Calculated properties

Task: estimate the DFT (r2SCAN) result for ScNbO₄ (scandium niobate) (Cmmm).
Answer: ΔEf -3.30 eV/atom

Q: What does r2SCAN+U give for TlCu₂ZrF₈ (C2/m)?
A: The density of states at the Fermi level is 0.39 per eV per atom.

Task: estimate the DFT (r2SCAN) result for ZrCuAg (P6̄m2).
Answer: Zr 4d contribution to N(EF) in states per eV per Zr atom 1.23, Cu 3d contribution to N(EF) in states per eV per Cu atom 0.088 and Ag 4d contribution to N(EF) in states per eV per Ag atom 0.057

Task: estimate the r2SCAN+U result for KTlCu₂F₆ (I422).
Answer: hull distance 2 meV/atom, mass per unit volume 5.81 g cm⁻³ and formation enthalpy with spin-orbit coupling -2.155 eV/atom